## (001) diamond cubic Si surface, hydrogen-terminated film, 20.5 Å thick
LAK results
ionization potential: 5.12 eV